Calculated properties

We ran PBEsol on the V$_{Co}^{0}$ defect in Co$_2$In$_3$ in #164 (supercell size: 30 atoms, chemical potential limit: In-rich) and found that its formation energy is -0.08 eV.